a-InGaZnO4 (cooling rate 270 K/ps), Zn atom (with a share of the trapped electrons; neighbours O at 1.89, 1.94 and 2.07 Å; nearest metal In at 2.50 Å; 3.5 Å from the defect) at interstitial H (charge -1; as a hydroxyl; nearest metals Ga at 2.5 Å, Zn at 2.6 Å, Ga at 2.6 Å, In at 2.8 Å and Ga at 3.0 Å) by DFT-r2SCAN (remark: such values missed their lab check; a learned potential made the glass; metals trap two of the electrons, and in HSE06 such forms are almost never as stable as charge +1; includes a lasting rearrangement of the glass) -> ⁶⁷Zn quadrupolar coupling constant C_Q 21.9 MHz, electric-field-gradient (EFG) asymmetry η 0.21